Calculated properties

Within PBEsol ΔSCF on r²SCAN+rVV10 geometries, a C atom (in C8H25N4Sn; bonded to 3 H and N; C-N 1.47 Å; one of 2 alike) of reacted Sn(NMe2)4 (turned into C8H25N4Sn (with H from the slab, on Hf and O)) on hydroxylated monoclinic HfO2(-111), with 2.3 terminal OH, 2.3 bridging OH and 2.3 H2O per nm² (coverage 0.76 per nm²) (remark: its lab check passed, but had no case like this; other products may be lower) is found to have a core-level C 1s binding energy (from the vacuum level of the adsorbate-free surface, calibrated to one measured line) of 290.72 eV.

A C atom (in C10H16, which has no bond to the surface; bonded to 3 H and C; one of 5 alike) of reacted Sr(C5Me5)2 (split into C10H15Sr (on O) and C10H16 (with H from the slab, with no bond to the surface)) on α-cristobalite SiO2(101) with 4.9 single silanols per nm² (coverage 0.61 per nm²) was studied in HSE06 ΔSCF on r²SCAN+rVV10 geometries (remark: its lab check passed, but had no case like this; other products may be lower), where its core-level C 1s binding energy (from the vacuum level of the adsorbate-free surface, calibrated to one measured line) equals 290.29 eV.